Calculated properties

gaseous RuS⁺ (sextet, cation of: ruthenium monosulfide) was studied in ωB97M-V//ωB97X-D3(BJ) (remark: a ground state's spin is unsure), where its electronic energy of the quartet relative to the sextet equals 0.08 eV. gaseous Mo(NMe2) (name: (dimethylamido)molybdenum) was studied in B2GP-PLYP-D3(BJ)//ωB97X-D3(BJ), where its electronic energy of the quartet relative to the sextet equals 0.50 eV. Within r²SCAN-D4//ωB97X-D3(BJ), gaseous CoF3⁺ (sextet, cation of: cobalt trifluoride) (remark: a ground state's spin is unsure) is found to have an electronic energy of the quartet relative to the sextet of 0.00 eV. Within B2GP-PLYP-D3(BJ)//ωB97X-D3(BJ), gaseous Re(NMe2)⁻ (sextet, anion of: (dimethylamido)rhenium) is found to have an electronic energy of the quartet relative to the sextet of 0.49 eV. Within B2GP-PLYP-D3(BJ)//ωB97X-D3(BJ), gaseous MoH(CO) (name: carbonylhydridomolybdenum) is found to have an electronic energy of the quartet relative to the sextet of 0.16 eV. Within PBE0-D3(BJ)//ωB97X-D3(BJ), gaseous WF (name: tungsten monofluoride) is found to have an electronic energy of the quartet relative to the sextet of 0.68 eV. gaseous ReF2 (name: rhenium difluoride) was studied in r²SCAN-D4//ωB97X-D3(BJ), where its electronic energy of the quartet relative to the sextet equals 0.46 eV. gaseous WMe (name: methyltungsten) was studied in ωB97M-V//ωB97X-D3(BJ), where its electronic energy of the quartet relative to the sextet equals 0.41 eV. gaseous Mo(PMe3)2⁺ (sextet, cation of: bis(trimethylphosphine)molybdenum) was studied in r²SCAN-D4//ωB97X-D3(BJ), where its electronic energy of the quartet relative to the sextet equals 0.72 eV. gaseous Re(NMe2)⁺ (sextet, cation of: (dimethylamido)rhenium) was studied in PBE0-D3(BJ)//ωB97X-D3(BJ) (remark: a ground state's spin is unsure), where its electronic energy of the quartet relative to the sextet equals 0.32 eV. Within ωB97M-V//ωB97X-D3(BJ), gaseous Mn(allyl)⁺ (sextet, cation of: (allyl)manganese) (remark: the quartet is spin-contaminated, so the true gap may differ much) is found to have an electronic energy of the quartet relative to the sextet of 0.39 eV. Within B2GP-PLYP-D3(BJ)//ωB97X-D3(BJ), gaseous VCp⁻ (sextet, anion of: (cyclopentadienyl)vanadium) (remark: a ground state's spin is unsure) is found to have an electronic energy of the quartet relative to the sextet of 0.01 eV. Within PBE0-D3(BJ)//ωB97X-D3(BJ), gaseous Fe(OAc)2⁺ (sextet, cation of: bis(acetato)iron) is found to have an electronic energy of the quartet relative to the sextet of 0.26 eV. gaseous MoMeF⁻ (sextet, anion of: fluoro(methyl)molybdenum) was studied in ωB97M-V//ωB97X-D3(BJ) (remark: a ground state's spin is unsure), where its electronic energy of the quartet relative to the sextet equals 0.09 eV. Within ωB97M-V//ωB97X-D3(BJ), gaseous FeCl2(CO)⁺ (sextet, cation of: carbonyldichloroiron) is found to have an electronic energy of the quartet relative to the sextet of 0.54 eV. Within ωB97M-V//ωB97X-D3(BJ), gaseous MoCl(NCMe)2 (name: bis(acetonitrile)chloromolybdenum) is found to have an electronic energy of the quartet relative to the sextet of 0.22 eV. gaseous MoEtCl⁻ (sextet, rearranged, anion of: chloro(ethyl)molybdenum) was studied in ωB97M-V//ωB97X-D3(BJ), where its electronic energy of the quartet relative to the sextet equals 0.27 eV. gaseous FeOCl (name: chlorooxoiron) was studied in r²SCAN-D4//ωB97X-D3(BJ) (remark: the quartet is spin-contaminated, so the true gap may differ much; a ground state's spin is unsure), where its electronic energy of the quartet relative to the sextet equals 0.55 eV. gaseous FeOBr (name: bromooxoiron) was studied in B2GP-PLYP-D3(BJ)//ωB97X-D3(BJ) (remark: the quartet is spin-contaminated, so the true gap may differ much), where its electronic energy of the quartet relative to the sextet equals 0.71 eV. Within PBE0-D3(BJ)//ωB97X-D3(BJ), gaseous CoF2(OH)⁺ (sextet, cation of: difluoro(hydroxo)cobalt) (remark: the quartet is spin-contaminated, so the true gap may differ much; a ground state's spin is unsure) is found to have an electronic energy of the quartet relative to the sextet of 0.14 eV. Within PBE0-D3(BJ)//ωB97X-D3(BJ), gaseous MoFCl⁻ (sextet, anion of: chlorofluoromolybdenum) is found to have an electronic energy of the quartet relative to the sextet of 0.87 eV. Within r²SCAN-D4//ωB97X-D3(BJ), gaseous FeO(OH) (name: hydroxooxoiron) (remark: the quartet is spin-contaminated, so the true gap may differ much; a ground state's spin is unsure) is found to have an electronic energy of the quartet relative to the sextet of 0.34 eV. gaseous FeS2⁻ (sextet, anion of: iron disulfide) was studied in B2GP-PLYP-D3(BJ)//ωB97X-D3(BJ) (remark: the quartet is spin-contaminated, so the true gap may differ much), where its electronic energy of the quartet relative to the sextet equals 0.61 eV. Within ωB97M-V//ωB97X-D3(BJ), gaseous MoCl(OMe)⁻ (sextet, anion of: chloro(methoxo)molybdenum) is found to have an electronic energy of the quartet relative to the sextet of 0.25 eV. Within B2GP-PLYP-D3(BJ)//ωB97X-D3(BJ), gaseous Cr(PF3)2⁻ (sextet, anion of: bis(trifluorophosphine)chromium) (remark: the quartet is spin-contaminated, so the true gap may differ much) is found to have an electronic energy of the quartet relative to the sextet of 0.55 eV. Within PBE0-D3(BJ)//ωB97X-D3(BJ), gaseous FeF2(CO)⁺ (sextet, cation of: carbonyldifluoroiron) is found to have an electronic energy of the quartet relative to the sextet of 0.34 eV. gaseous Mo(CO)(PMe3)⁺ (sextet, cation of: carbonyl(trimethylphosphine)molybdenum) was studied in B2GP-PLYP-D3(BJ)//ωB97X-D3(BJ), where its electronic energy of the quartet relative to the sextet equals 0.16 eV. gaseous Fe(OH) (name: hydroxoiron) was studied in r²SCAN-D4//ωB97X-D3(BJ) (remark: the quartet is spin-contaminated, so the true gap may differ much; a ground state's spin is unsure), where its electronic energy of the quartet relative to the sextet equals 0.20 eV. gaseous ReBr3⁻ (sextet, anion of: rhenium tribromide) was studied in ωB97M-V//ωB97X-D3(BJ), where its electronic energy of the quartet relative to the sextet equals 0.28 eV. gaseous OsI2⁺ (sextet, cation of: osmium diiodide) was studied in ωB97M-V//ωB97X-D3(BJ), where its electronic energy of the quartet relative to the sextet equals 0.16 eV. gaseous MoCl2(PMe3)⁻ (sextet, anion of: dichloro(trimethylphosphine)molybdenum) was studied in r²SCAN-D4//ωB97X-D3(BJ) (remark: a ground state's spin is unsure), where its electronic energy of the quartet relative to the sextet equals 0.01 eV. Within ωB97M-V//ωB97X-D3(BJ), gaseous WH2⁻ (sextet, anion of: tungsten dihydride) is found to have an electronic energy of the quartet relative to the sextet of 0.15 eV.